Computed values

Tl2CaUSe4 (P2/m)
functional: r²SCAN+rVV10
conduction-band effective mass at 14° from [10−1]: 0.80 m_e
electron effective mass along the b axis: 2.0 m_e
conduction-band effective mass at 8° from [101]: 7.4 m_e

Rh2CrSn (P4/mmm)
functional: DFT (r2SCAN)
N(E_F) with SOC: 0.58 per eV per atom

Y6TeSe2S3 (C2/m)
functional: DFT (r2SCAN)
Te-site V_zz: 3.97 ×10²¹ V/m²
η of the EFG at Te: 0.81
Se-site V_zz: 3.04 ×10²¹ V/m²
η of the EFG at Se: 0.35

BaAg2Au (R3m)
functional: DFT (r2SCAN)
imaginary part of the dielectric constant due to interband transitions at 0.5 eV: 24
imaginary part of the dielectric constant due to interband transitions at 0.75 eV: 40
imaginary part of the dielectric constant due to interband transitions at 1 eV: 36
imaginary part of the dielectric constant due to interband transitions at 1.25 eV: 26
imaginary part of the dielectric constant due to interband transitions at 1.5 eV: 19
imaginary part of the dielectric constant due to interband transitions at 2 eV: 8.8

Ti4MoCo (Cmmm)
functional: DFT (r2SCAN)
remark: metallic, and in good metals electrons carry most of the heat
bulk-to-shear modulus ratio: 2.26
longitudinal wave speed c_L: 5.92 km/s
transverse wave speed c_T: 3.13 km/s
Debye-averaged speed of sound: 3.50 km/s
T_Debye: 416 K
glass limit of κ_lat: 1.1 W m-1 K-1

BiNiO(AsO4) (P-1)
functional: r²SCAN+U
effective mass m_n* for electrons 13° away from the c axis: 0.91 m_e
electron effective mass in a direction tilted 9 degrees from the a axis: 1.5 m_e
effective electron mass at 11° to the b* axis: 2.8 m_e

BaNb2N4 (Cc)
functional: DFT (r2SCAN)
bulk modulus under hydrostatic loading: 28.1 GPa

YAuZn3 (Cmcm)
functional: DFT (r2SCAN)
optical dielectric constant (real part, 633 nm): -13
ε_2 at 633 nm: 8.4

SrFeIrO5 (P-1)
functional: hybrid DFT (HSE06)
calculated direct band gap: 1.49 eV

MgPd4P2 (Cmmm)
functional: DFT (r2SCAN)
bare intraband plasma frequency ħω_p: 3.92 eV
lowest principal unscreened plasma frequency: 3.38 eV
lowest plasmon frequency: 15.90 eV
negative of the ratio of the real to the imaginary part of the permittivity at 633 nm: 0.37
solar absorptance at zero transmittance: 41 %
VLT (10 nm film): 33 %

YVB4 (Pbam)
functional: DFT (r2SCAN)
C11: 504 GPa
C12: 73.3 GPa
C13: 98.8 GPa
C22: 505 GPa
C23: 107 GPa
C33: 370 GPa

Ni6InBi (P4/mmm)
functional: DFT (r2SCAN)
width of the hyperbolic region: 0.00 eV
average imaginary part of the interband relative permittivity (800–2500 nm): 67

NiHCl4 (P-1)
functional: r²SCAN+U+rVV10
m_dh*: 6.4 m_e
valence band effective density of states N_v at 300 K: 4.1e+20 cm^-3
E(VB) − E(VB−1) in the spin channel of the valence-band maximum: 0.02 eV

orthorhombic Lu2Mo3O12
functional: DFT (r2SCAN)
ΔE_f: -2.70 eV atom⁻¹

Bi25VO40 (C2)
functional: DFT (r2SCAN)
V–O nearest-neighbor distance: 1.72 Å
Bi–O nearest-neighbor distance: 2.06 Å

Y5Ir4Pd (P4/mmm)
functional: DFT (r2SCAN)
imaginary part of the dielectric constant due to interband transitions at 0.5 eV: 86
imaginary part of the dielectric constant due to interband transitions at 0.75 eV: 67
imaginary part of the dielectric constant due to interband transitions at 1 eV: 43
imaginary part of the dielectric constant due to interband transitions at 1.25 eV: 28
imaginary part of the dielectric constant due to interband transitions at 1.5 eV: 19
imaginary part of the dielectric constant due to interband transitions at 2 eV: 9.4

TlNp(SO4)2 (C2/m)
functional: DFT (r2SCAN)
S–O nearest-neighbor distance: 1.45 Å
Np–O nearest-neighbor distance: 2.41 Å
Tl–O nearest-neighbor distance: 2.96 Å

LuNbO4 (P2/c)
functional: DFT (r2SCAN)
electron DOS effective mass: 4.6 m_e
N_c at 300 K: 2.5e+20 cm^-3
energy offset of the second conduction band from the first: 0.14 eV
m_h*: 2.3 m_e
m_dh*: 2.3 m_e
valence band effective density of states N_v at 300 K: 9e+19 cm^-3

Ba6RhSe2I3 (C2/m)
functional: r²SCAN+rVV10
Ba 5p orbital occupancy per atom: 6.0
barium 5p band centre (filled states only, Fermi level at zero): -14.76 eV
Rh 4d orbital occupancy per atom: 9.0
rhodium 4d band centre (filled states only, Fermi level at zero): -2.19 eV
Se 4p orbital occupancy per atom: 5.4
selenium 4p band centre (filled states only, Fermi level at zero): -3.83 eV

C6H14CuN8O10 (P-1)
functional: r²SCAN+rVV10
Cu-site V_zz: -15.6 ×10²¹ V/m²
η of the EFG at Cu: 0.00
Cu quadrupolar coupling magnitude: 82.8 MHz
highest NQR transition frequency for Cu: 41.4 MHz

Zr5Zn4 (P63/mcm)
functional: DFT (r2SCAN)
Zr 4d contribution to N(E_F) in states per eV per Zr atom: 1.01
Zn 3d contribution to N(E_F) in states per eV per Zn atom: 0.019

BaSn3O4 (P-62c)
functional: DFT (r2SCAN)
modulus of rigidity: 22.8 GPa
elastic modulus: 57.5 GPa
Poisson ratio (ν): 0.26
mass density: 5.93 g/cm3
bulk modulus under hydrostatic loading: 38.1 GPa
universal anisotropy index (5G_V/G_R + K_V/K_R − 6): 2.4

C28H22N2O18Sm2 (P-1)
functional: r²SCAN+rVV10
C11: 58.4 GPa
C12: 27.4 GPa
C13: 24.8 GPa
C22: 44.7 GPa
C23: 22.7 GPa
C33: 75.6 GPa

CoAu2F8 (P2_1/c)
functional: hybrid DFT (HSE06)
calculated band-gap energy: 2.89 eV

SrLaCuSi3 (Fmmm)
functional: DFT (r2SCAN)
Si 3p orbital occupancy per atom: 3.2
silicon 3p band centre (filled states only, Fermi level at zero): -3.06 eV

La3Mg (I4/mmm)
functional: DFT (r2SCAN)
average volume per atom: 33.4 Å³ per atom

Ca2HfTaAs4 (P2/m)
functional: DFT (r2SCAN)
imaginary part of the dielectric constant due to interband transitions at 3 eV: 8.0
imaginary part of the dielectric constant due to interband transitions at 5 eV: 11

In(NH3)(NH2)F2 (P2_1/c)
functional: r²SCAN+rVV10
bulk elastic modulus: 44 GPa

AuTe2F (Cm)
functional: r²SCAN+rVV10
CIELAB lightness L*: 73
a* (CIELAB colour): -2
b* coordinate in CIELAB colour space: -1
chroma C*: 2

MgIr2Zn6 (R-3m)
functional: DFT (r2SCAN)
optical dielectric constant (real part, 633 nm): 1.0
ε_2 at 633 nm: 16

Ca2YRuO6 (Pc)
functional: DFT (r2SCAN)
average volume of calcium atoms by Bader partitioning: 11.4 Å3
average volume of yttrium atoms by Bader partitioning: 12.7 Å3
average volume of ruthenium atoms by Bader partitioning: 9.7 Å3
average volume of oxygen atoms by Bader partitioning: 13.5 Å3

BaSiO3 (C2/c)
functional: r²SCAN shifted to the HSE06 gap
refractive index n_b at 589 nm: 1.64
refractive index at 589 nm for light polarized along a: 1.64
refractive index for 589 nm light polarised parallel to the c-axis: 1.66
experimental value: BaSiO3 (P212121): refractive index = 1.67